Simulation summary

rhombohedral Ag3NSeO3 (space group R3c) | the study of doping limits (r2SCAN, against HSE06's band edges) | n-type doping limit below the conduction-band bottom: 1.34 eV | p-type doping limit above the valence-band top: 2.10 eV
orthorhombic Zr6Ni7Sn6 (space group C222), elements: metals | r2SCAN (remark: another defect is cheaper) | energy of the cheapest swap of two unlike atoms: 3.51 eV